Simulation summary

A surface Al atom (bonded to 3 O, and to F of the adsorbate; 0.7 Å above the adsorbate-free surface's top heavy atom) beside reacted NF3 (split into NO (with O from the slab, with no bond to the surface) and 3 × F (on Al)) on bare α-Al2O3(0001) (coverage 0.73 per nm²) was studied in PBEsol ΔSCF on r²SCAN+rVV10 geometries (remark: its lab check passed, but had no case like this; its calibration, in a metal, may not carry over; other products may be lower), where its Al 2p3/2 BE (vs. E_vac of the adsorbate-free surface, one-point calibration to experiment) equals 78.79 eV.

A surface Al atom (bonded to 6 Ni and 2 Al, and to N of the adsorbate; 0.4 Å above the adsorbate-free surface's top heavy atom; one of 2 alike) beside intact adsorbed Zr(NMe2)4 on clean NiAl(110) slab (adsorbed at an areal density of 1.08/nm²) was studied in PBEsol ΔSCF on r²SCAN+rVV10 geometries (remark: its lab check passed, but had no case like this; its calibration, in a metal, may not carry over), where its E_B(Al 2p3/2) (E_F = 0, calibrated to one experimental line) equals 72.65 eV.

A surface Al atom (bonded to 3 N, and to C of the adsorbate; 0.1 Å below the adsorbate-free surface's top heavy atom) beside reacted SiMe3Cl (split into C3H9Si (on Al and N) and Cl (on Al)) on bare AlN(10-10) (coverage 1.08 per nm²) was studied in HSE06 ΔSCF on r²SCAN+rVV10 geometries (remark: its lab check passed, but had no case like this; its calibration, in a metal, may not carry over; other products may be lower), where its Al 2p3/2 BE (vs. E_vac of the adsorbate-free surface, one-point calibration to experiment) equals 78.08 eV.

Within PBEsol ΔSCF on r²SCAN+rVV10 geometries, a surface Al atom (bonded to 6 Ru and 4 Al, and to Cl and Si of the adsorbate; level with the adsorbate-free surface's top heavy atom) beside reacted SiCl2 (split into ClSi (on Al and Ru) and Cl (on Al and Ru)) on clean RuAl(110) slab (adsorbed at an areal density of 1.00/nm²) (remark: its lab check passed, but had no case like this; its calibration, in a metal, may not carry over; other products may be lower) is found to have an E_B(Al 2p3/2) (E_F = 0, calibrated to one experimental line) of 72.62 eV.

Within HSE06 ΔSCF on r²SCAN+rVV10 geometries, an Al atom (in CH4AlO; bonded to O and C, and to 2 O of the surface) of the adsorbed product of the step O-AlMe2* + H2O → O-AlMe(OH)* + CH4 (earlier: AlMe3 monomer binds at O-H and loses Me as CH4) on (101) surface of α-cristobalite SiO2 with a single-silanol density of 4.9 nm⁻² (adsorbed at an areal density of 0.61/nm²) (remark: its lab check passed, but had no case like this; its calibration, in a metal, may not carry over; the product may have lower forms) is found to have an Al 2p3/2 BE (vs. E_vac of the adsorbate-free surface, one-point calibration to experiment) of 79.63 eV.

A surface Al atom (bonded to 9 Al, and to Cl of the adsorbate; 0.2 Å above the adsorbate-free surface's top heavy atom) beside reacted SiH2Cl2 (split into ClH2Si (on Al) and Cl (on Al)) on clean Al(111) (adsorbed at an areal density of 0.91/nm²) was studied in PBEsol ΔSCF on r²SCAN+rVV10 geometries (remark: its lab check passed, but had no case like this; other products may be lower), where its E_B(Al 2p3/2) (E_F = 0, calibrated to one experimental line) equals 73.04 eV and its Al 2p3/2 core-level shift with respect to the substrate line equals 0.39 eV.